Calculated properties

When Bi1 O3 Ru1 [R3c] is calculated with MACE-MPA-0 (machine-learned potential), the lowest zone-centre optic mode frequency (negative when imaginary) is 89.59 cm⁻¹.
When B1 Fe1 Ni1 [Ima2] is calculated with SevenNet-0 (machine-learned potential), the lowest zone-centre optic mode frequency (negative when imaginary) is -259.0 cm⁻¹.
We ran PET-OMAD-S (machine-learned potential) on C1 N1 Nb1 Zr1 [P3m1] and found that its lowest zone-centre optic mode frequency (negative when imaginary) is 177.3 cm⁻¹.
We ran PET-OMat-S (machine-learned potential) on Ta3Ge4Si2 [C2] and found that its lowest zone-centre optic mode frequency (negative when imaginary) is 89.31 cm⁻¹.
We ran MACE-MPA-0 (machine-learned potential) on Co2 Ni1 Pd1 [R-3m] and found that its lowest zone-centre optic mode frequency (negative when imaginary) is 46.23 cm⁻¹.
When Ni2Cu3 [C2/m] is calculated with PET-OMat-S (machine-learned potential), the lowest zone-centre optic mode frequency (negative when imaginary) is 172.2 cm⁻¹.
When Ga1 Mg1 Ru1 Zr1 [F-43m] is calculated with PET-OMAD-S (machine-learned potential), the lowest zone-centre optic mode frequency (negative when imaginary) is 117.6 cm⁻¹.
We ran MACE-MPA-0 (machine-learned potential) on Al5 Co1 Ni1 [Cm] and found that its lowest zone-centre optic mode frequency (negative when imaginary) is 97.10 cm⁻¹.
We ran DFT-PBE on Ni1 Ru5 [Pmn2_1] and found that its lowest zone-centre optic mode frequency (negative when imaginary) is 79.43 cm⁻¹.
When zinc tin trioxide [C2/m] is calculated with MACE-MPA-0 (machine-learned potential), the lowest zone-centre optic mode frequency (negative when imaginary) is 84.11 cm⁻¹.
We ran PET-OMat-S (machine-learned potential) on Cu5 Zn2 [C2/m] and found that its lowest zone-centre optic mode frequency (negative when imaginary) is 87.29 cm⁻¹.
When Si4 Ti1 W1 [F222] is calculated with MACE-MPA-0 (machine-learned potential), the lowest zone-centre optic mode frequency (negative when imaginary) is 149.4 cm⁻¹.
When ScZnAlO4 [R3m] is calculated with SevenNet-l3i5 (machine-learned potential), the lowest zone-centre optic mode frequency (negative when imaginary) is 107.8 cm⁻¹.
When CoCu [C2/m] is calculated with EAM (force field), the lowest zone-centre optic mode frequency (negative when imaginary) is 119.1 cm⁻¹.
When Al3 N2 P1 [Cmc2_1] is calculated with DFT-PBE, the lowest zone-centre optic mode frequency (negative when imaginary) is 168.7 cm⁻¹ and the mean clamped-ion dielectric constant is 6.717.
When ordered In0.8Al0.2P0.6As0.4 [R3m] is calculated with DFT-PBEsol, the lowest zone-centre optic mode frequency (negative when imaginary) is 33.34 cm⁻¹.
We ran PET-OMat-S (machine-learned potential) on C1 Si1 Ti2 [Pmn2_1] and found that its lowest zone-centre optic mode frequency (negative when imaginary) is 169.6 cm⁻¹.
We ran PET-OMat-S (machine-learned potential) on Ge1 Ni1 Ru1 Si1 [P2_1] and found that its lowest zone-centre optic mode frequency (negative when imaginary) is 114.3 cm⁻¹.
When TiSiN2O [Cc] is calculated with DFT-PBEsol, the lowest zone-centre optic mode frequency (negative when imaginary) is 142.9 cm⁻¹.
We ran PBE+D3(BJ) on Sn1 Te2 Zn1 [R3m] and found that its lowest zone-centre optic mode frequency (negative when imaginary) is 30.50 cm⁻¹.
When IrPt4 [I4/m] is calculated with MACE-MPA-0 (machine-learned potential), the lowest zone-centre optic mode frequency (negative when imaginary) is 86.45 cm⁻¹.
We ran PET-OMat-S (machine-learned potential) on ordered Hf0.75Zr0.25N [Imm2] and found that its lowest zone-centre optic mode frequency (negative when imaginary) is 123.3 cm⁻¹.
We ran EAM (force field) on Co4 Fe1 [C2/m] and found that its lowest zone-centre optic mode frequency (negative when imaginary) is 138.7 cm⁻¹.
We ran DFT-PBEsol on Al3 As2 Sb1 [Imm2] and found that its lowest zone-centre optic mode frequency (negative when imaginary) is 71.34 cm⁻¹.